Computed values

Compound	Space group	System	Functional	Remark	Result
ferroelectric orthorhombic hafnium dioxide	-	pair made of a Si-on-Hf substitution and a N-on-O substitution, charge 0, spin 1/2, on the O site with 3 Hf at a mean 2.10 Å, about C1 symmetry, nucleus: Hf with 6 O at 2.11 to 2.29 Å and 1 N at 2.29 Å, 2.29 Å from the atom with the most spin	HSE06	this charge is never the stable one; the electron may be partly the host's own; the isotropic part lacks core polarization	A_iso(¹⁷⁷Hf) -23.1 MHz; ¹⁷⁷Hf anisotropic hyperfine parameter b (A∥ = a + 2b) -0.63 MHz
hafnon (hafnium(IV) silicate)	-	Si-on-Hf antisite, M_tot = 0 μ_B at q = 0, M_tot = 1 μ_B at q = -1	DD-r2SCAN + one-dimensional multiphonon theory with HSE06 coupling	from an extrapolated curve; such values missed their lab check badly, and real capture can be far faster	direct MPE electron capture cross section at 300 K (initial charge 0) 7.5e-16 cm²
α-cristobalite SiO₂(101) with a single-silanol density of 4.9 nm⁻²	-	gain peak (mostly the O-H stretch of OH bonded to Si) in the infrared difference spectrum (after less before, reacting groups only, field normal to the surface, 20 cm-1 line width) of the step La-O-H* + HfCl4 → La-O-HfCl3* + HCl (earlier: LaCp3 binds at O-H and loses Cp as CpH, then H2O replaces the grafted group's Cp with OH, releasing CpH (twice)), 1.6 nm² supercell	r2SCAN+rVV10	such values missed their lab check in r2SCAN+rVV10; other bonds also changed, which the equation doesn't show; the product may have lower forms	harmonic normal-mode frequency 3809 cm⁻¹
N on O's site in amorphous In-Ga-Zn oxide (In:Ga:Zn = 2:2:1)	-	charge +1, as N bonded to an O, with O bonded to Ga at 1.98 Å, In at 2.30 Å, and N bonded to Ga at 1.92 Å, Ga at 1.96 Å, In at 2.45 Å	r2SCAN	a learned potential made the glass	d(O–N) 1.514 Å; highest harmonic vibrational frequency of the defect atoms (host fixed) 775 cm⁻¹; Bader charge of that O -0.87 e; Bader charge of that N -0.91 e
InP (indium monophosphide)	-	pair made of a Sn-on-In substitution and a C-on-P substitution, charge 0, atom: C with 1 Sn at 2.18 Å and 3 In at 2.27 Å, part of the defect	HSE06 ΔSCF on r2SCAN geometries	such values missed their lab check; one k-point can split like atoms by about 0.3 eV	C 1s BE shift referenced to the carbon-on-phosphorus defect with charge -1 0.66 eV
HfN (hafnium(III) nitride)	Fm-3m, #225	Fe in solid solution, Δμ_i ≤ 0 and vacancy E_f ≥ 0 as the only bounds on the rich limits, no limits from other compounds	RPBE on r2SCAN geometries	the same calculation in r2SCAN missed its lab check	equilibrium E_a for Hf-vacancy-assisted diffusion from the ground-state site, Hf-rich 3.58 eV; equilibrium activation energy Q for diffusion via N vacancies in the Hf-rich limit, measured from its lowest-energy site 2.72 eV; equilibrium activation energy Q for diffusion via Hf vacancies in the N-rich limit, measured from its lowest-energy site 2.82 eV; equilibrium E_a for N-vacancy-assisted diffusion from the ground-state site, N-rich 5.02 eV
OH adsorbed on Ir(211) precovered with 14.6 F per nm²	-	1.09 nm² cell	rev-vdW-DF2	the layer rearranges into a higher form than its reference, and a lower one may exist; the layer has a lower arrangement that the search missed	smallest bond length between O of the adsorbate and Ir of the surface 2.06 Å; O-H bond length of the adsorbed species 1.01 Å
(110) surface of molybdenum with a 2×1 superstructure of oxygen in threefold hollows at half-monolayer coverage	-	Cl atom (bonded to 3 Mo of the surface) of reacted WCl5 (split into Cl4W (on Mo and O) and Cl (on Mo)), θ = 0.89 nm⁻²	PBEsol ΔSCF on r2SCAN+rVV10 geometries	not checked against measurements; other products may be lower	Cl 2p3/2 binding energy shift relative to Cl bonded to H in gas-phase HCl (work function of the adsorbate-free surface added) -3.23 eV